r²SCAN+rVV10 predicts that ordered InSe0.75S0.25 (space group Pmn2_1, orthorhombic) has a m_e* along a of 0.32 mₑ, a m_e* along b of 0.54 mₑ and an electron mass parallel to the c-axis of 1.0 mₑ.
r2SCAN predicts that Hf2ON2 (space group P1, triclinic) has an electron effective mass along a direction 9° from [110] of 0.60 mₑ, an electron mass 22° off the ab-plane normal of 0.72 mₑ and an electron effective mass along a direction 23° from [1−10] of 0.79 mₑ.
r²SCAN+U+rVV10 gives Cs3MnBr7 (space group P4/mbm, tetragonal) an effective mass of electrons in the (001) plane of 32 mₑ and an electron mass parallel to the c-axis of 1.5 mₑ.
r²SCAN+rVV10 gives AgInGa4Te8 (space group C2) an electron mass parallel to the c-axis of 0.15 mₑ, a m_e* along a of 0.18 mₑ and a m_e* along b of 0.23 mₑ.
r2SCAN predicts that AgGa3As2Se2 (space group P-4m2, tetragonal) has an effective mass of electrons in the (001) plane of 0.063 mₑ and an electron mass parallel to the c-axis of 0.11 mₑ.
r2SCAN predicts that Rb3B6O10Br (space group R3m, rhombohedral) has an effective mass of electrons in the (001) plane of 0.49 mₑ and an electron mass parallel to the c-axis of 0.46 mₑ.
r²SCAN+U gives Ca2VO4 (space group P2_1/c, monoclinic) a m_e* along b of 5.3 mₑ and an electron effective mass m_e* at 2° from a of 9.2 mₑ.
r²SCAN+rVV10 gives C4H10N2S (space group P21/c) an electron effective mass along a direction 2° from [001] of 2.6 mₑ, an electron effective mass at 2° from the normal to the bc plane of 7.8 mₑ and a m_e* along b of 18 mₑ.
r2SCAN gives Li3SmDy2Se6 (space group C2/m) a m_e* along a of 0.41 mₑ, a m_e* along b of 0.41 mₑ and a m_e* (⊥ ab) of 0.53 mₑ.
r²SCAN+rVV10 gives GaGeBr5 (space group Cc, monoclinic) an effective mass of electrons in the [10−1] direction of 0.40 mₑ, a m_e* along b of 2.0 mₑ and an electron effective mass along a direction 7° from [101] of 4.4 mₑ.
r2SCAN gives K3PrDy2O6 (space group C2/m) an electron effective mass along a direction 3° from [101] of 0.67 mₑ, a m_e* along b of 0.73 mₑ and an electron effective mass along a direction 7° from [10−1] of 0.79 mₑ.
r2SCAN gives KBa2LaF8 (space group I-4m2, tetragonal) an effective mass of electrons in the (001) plane of 18 mₑ and an electron mass parallel to the c-axis of 43 mₑ.
r²SCAN+rVV10 predicts that C10H10Cl2Cr2N2O6 (space group P2_1/c, monoclinic) has an electron effective mass m_e* at 3° from a of 2.3 mₑ, a m_e* along b of 13 mₑ and an electron mass 3° off the ab-plane normal of 17 mₑ.
r²SCAN+U predicts that NaYMnWO6 (space group P21) has a m_e* along b of 5.7 mₑ, an electron effective mass m_e* at 20° from a of 16 mₑ and an electron mass 20° off the ab-plane normal of 22 mₑ.
r²SCAN+rVV10 predicts that C13H10Br2N2 (space group C2/c, monoclinic) has an electron effective mass m_e* at 5° from a of 1.6 mₑ, a m_e* along b of 2.7 mₑ and an electron mass 5° off the ab-plane normal of 24 mₑ.
r²SCAN+rVV10 gives C30H24CoN4O8 (space group P-1) an electron effective mass along a direction 5° from [011] of 3.6 mₑ, an electron effective mass along a direction 6° from [01−1] of 38 mₑ and an electron effective mass at 5° from the normal to the bc plane of 50 mₑ.